Calculated properties

ZrNi3/AlN(0001); r²SCAN with HSE06 band edges (remark: this method failed its lab check); electron barrier: 2.99 eV; hole barrier: 2.62 eV
monoclinic Ta2Se3(10-1)/cubic RbGeI3(110) contact; r²SCAN+rVV10 with HSE06 band edges (remark: this method failed a lab check: a barrier's change between two metals on one substrate); electron barrier: -0.04 eV; hole barrier: 0.39 eV
Zr5Ge3/AlN(0001); r²SCAN with HSE06 band edges (remark: this method failed its lab check); electron barrier: 1.91 eV; hole barrier: 3.70 eV
TaSi2/CdS(10-10); r²SCAN with HSE06 band edges (remark: this method failed a lab check: a barrier's change between two contacts on one III–V crystal; this method failed a lab check: a barrier's change between two nitrides or other such compounds on Si or Ge); electron barrier: 0.11 eV; hole barrier: 2.05 eV
Cu(001) on HfO2(−111) (baddeleyite structure); r²SCAN+rVV10 with HSE06 band edges; electron barrier: 1.94 eV
Pnma NiSi(111) on I4/mmm CsAuCl3(112); r²SCAN+rVV10 with HSE06 band edges (remark: this method failed a lab check: a barrier's change between two metals on one substrate); electron barrier: 0.01 eV; hole barrier: 0.83 eV
SrGe/Ge(110); r²SCAN with HSE06 band edges; electron barrier: 0.55 eV; hole barrier: 0.10 eV
bcc Ta(110)/monoclinic MgWO4(010) contact; r²SCAN+rVV10 with HSE06 band edges (remark: this method failed a lab check: a barrier's change between two metals on one substrate); electron barrier: 0.47 eV; hole barrier: 4.34 eV